Simulation summary

## perovskite YGaO3 (space group Pnma)
r2SCAN results
a: 5.544 Å
b lattice parameter: 7.558 Å
unit-cell edge length c: 5.263 Å
ρ: 6.225 g/cm^3
average nearest-neighbor distance: 2.035 Å
shortest Ga–X distance (X any atom): 1.981 Å

## In2AlSb2As (space group P3m1), +1.2% biaxial strain in the (0001) plane
PBEsol results
a: 4.471 Å
unit-cell edge length c: 10.70 Å
ρ: 5.154 g/cm^3
average nearest-neighbor distance: 2.646 Å
minimum first-shell distance around Sb: 2.708 Å
longest Sb bond length in the first coordination shell: 2.811 Å